First-principles data

We ran PET-OMat-S (machine-learned potential) on infinite-layer GdNiO2 and found that its volume is 12.2 A^3/atom. We ran PBEsol+DMFT on S8Se2Sn4V (P3m1, #156) and found that its maximum PM-phase persistent d-shell moment is 1.118 Bohr magnetons, its max. d-shell μ_inst is 1.999 Bohr magnetons and its quasi-particle mass in units of the bare band mass is 2.071. When MnRuRhGe (F-43m) is calculated with GGA-PBEsol, the elastic stiffness c12 is 190.5 GPa, the elastic stiffness c44 is 124.3 GPa, the highest spin moment of any atom is 3.328 Bohr magnetons, the magnetocrystalline anisotropy energy (MAE, easy axis positive) is 0.000 meV per atom, the E_MCA/V (easy axis positive) is 0.000 MJ/m³ and the atomic orbital magnetic moment (most magnetic element) is 0.032 Bohr magnetons. When O4SrTi2 (Cmcm, #63) (on the lattice of CaTi2O4) is calculated with mBEEF, the electronic density of states near the Fermi level (within about 0.4 eV) is 0.382 states/eV per atom.